First-principles data

Task: estimate the rev-vdW-DF2 result for LiH3O2 [C2/m] (+1.5% biaxial strain in the (001) plane, other dimensions held) (remark: doubtful).
Answer: hole mass (harmonic mean over directions) 3.736 m_e

Q: What does TM give for Ru3Ni5 [Cmmm, No. 65]?
A: The density of states within about 0.2 eV of the Fermi level is 1.516 states/eV per atom.

Task: estimate the PET-OMAD-S+D3(BJ) (machine-learned potential) result for bismuthinite (Bi2S3) [Pnma] (+1.5% biaxial strain in the (100) plane).
Answer: energy relative to the unstrained cell 3.080 meV/atom and mean in-plane stress, positive in tension 1.404 GPa

Q: What does r2SCAN give for Cd7S2SeTe4 [R3m, No. 160]?
A: The density of states within about 0.4 eV of the Fermi level is 0.234 states/eV per atom.

Q: What does LDA give for SnGeSeTe [Pm]?
A: The volume is 26.1 Å³ per atom.

Q: What does LAK give for TaNi4Al5 [P4/mmm, No. 123] (+1.5% (001) biaxial strain)?
A: The density of states within about 0.2 eV of the Fermi level is 0.408 states/eV per atom.

Q: What does MACE-MPA-0 (machine-learned potential) give for KBa2O6Cl [R-3m]?
A: The formation energy is -1.13 eV per atom.

Q: What does HSE06 give for Pd2Ni [I4/mmm, No. 139] (spins antiparallel between neighbouring (110) planes)?
A: The calculated band gap is 0.00 eV.

Q: What does TM give for Co7Pd [P-6m2] (-0.5% biaxial strain in the (10-10) plane)?
A: The density of states within about 0.2 eV of the Fermi level is 0.818 states/eV per atom, the spin polarisation near the Fermi level is -63.65 % and the largest spin moment on one atom is 1.716 μB.

Task: estimate the HSE06 result for ZrHf2N [P4/nmm, No. 129].
Answer: elastic constant C33 204.9 GPa, elastic constant C44 111.2 GPa, Poisson's ratio (Hill average) 0.237, longitudinal speed of sound in a polycrystal 5.061 km/s, transverse speed of sound in a polycrystal 2.970 km/s and elastic Debye temperature 377.8 K

Q: What does TM give for La3RhSe2 [I4/mmm, No. 139]?
A: The volume is 27.5 Å³ per atom.

Task: estimate the TASK result for ordered Mg0.2Cd0.8Te [R3m, No. 160].
Answer: calculated band gap 2.16 eV

Q: What does PBEsol give for PdNi2B [Cmcm, No. 63] (-0.5% (001) biaxial strain)?
A: The reflectance at 589 nm is 63.77 %, the refractive index at 589 nm is 2.175, the extinction coefficient at 589 nm is 3.732, the refractive index at 193 nm is 1.536 and the extinction coefficient at 193 nm is 1.777.

Task: estimate the PBEsol result for AuSnSb [P3m1].
Answer: bulk modulus 63 GPa

Q: What does r2SCAN+rVV10 give for ordered Al0.8In0.2P0.4Sb0.6 [Imm2, No. 44] (uniaxially strained by -0.75% along [001])?
A: The hole mass (harmonic mean over directions) is 0.231 m_e.

Q: What does PBEsol give for cubic titanium disulfide [Fd-3m, No. 227] (shear strain of +2.25% between the [001] and [110] directions)?
A: The calculated band gap is 0.00 eV.
Experiment gives unstrained TiS2 (1T, P-3m1) a band gap of 0.17 eV.

Task: estimate the HSE06 result for Ag2CuPO4 [P1, No. 1].
Answer: longest distance from Ag to its first shell of neighbours 2.767 Å

Q: What does r2SCAN give for Zr3Ge4 [Cmcm, No. 63] (+2% (100) biaxial strain)?
A: The density of states within about 0.4 eV of the Fermi level is 0.401 states/eV per atom, the energy relative to the unstrained cell is 8.947 meV/atom and the mean in-plane stress, positive in tension is 3.781 GPa.

Q: What does HSE06 give for Fe3CoSi4 [R3] (+2.4% biaxial strain in the (0001) plane)?
A: The net magnetic moment is 0.61 μB per atom.

Q: What does HSE12s+SOC give for tetragonal TiIr (uniaxially strained by -1.6% along [001]) (remark: doubtful)?
A: The energy relative to the unstrained cell is 3.897 meV/atom.

Task: estimate the PET-MAD-S 1.6 (machine-learned potential) result for ordered Ge0.6Sn0.4Se0.2Te0.8 [Imm2, No. 44] (remark: without LO-TO splitting).
Answer: highest zone-center phonon frequency 168 cm⁻¹

Task: estimate the TASK result for Ba2UNiO6 [Fm-3m].
Answer: largest spin moment on one atom 1.636 μB

Q: What does EAM (force field) give for TiMoNiCo5 [Pmm2, No. 25] (remark: without LO-TO splitting)?
A: The highest zone-center phonon frequency is 320 cm⁻¹.

Q: What does mBJ give for ordered Sc0.625Ga0.375N [C222, No. 21]?
A: The onset of strong absorption (10 per μm) is 3.247 eV, the reflectance at 589 nm is 24.06 %, the refractive index at 589 nm is 2.926, the extinction coefficient at 589 nm is 0.002, the refractive index at 193 nm is 2.550 and the extinction coefficient at 193 nm is 1.915.